Simulation summary

Crystal, Case, Theory, Remark, ¹¹⁵In isotropic hyperfine coupling constant [MHz], Smallest-magnitude principal value of the ¹¹⁵In hyperfine tensor [MHz], Principal ¹¹⁵In hyperfine coupling constant of intermediate magnitude [MHz], Principal value of A(¹¹⁵In) with the largest magnitude [MHz]
amorphous InGaZnO4 quenched at 270 K/ps, "In atom (neighbours O at 2.07, 2.12, 2.17, 2.18 and 2.20 Å; nearest metal In at 3.29 Å; 6.44 Å from the defect) at an O vacancy holding one H (charge 0; as H on metal; the missing O was bonded to 2 In and 1 Zn; nearest metals In at 2.0 Å, Zn at 2.1 Å, In at 2.6 Å, Ga at 3.2 Å and Ga at 3.3 Å)", HSE06 on r2SCAN geometries, not checked against measurements; a learned potential made the glass; it may ionize in a larger cell; this method's Ga and In couplings were 30 to 70% too small in two measured radicals; the isotropic part lacks core polarization; this form is never the stable one in HSE06, 246, 243, 243, 252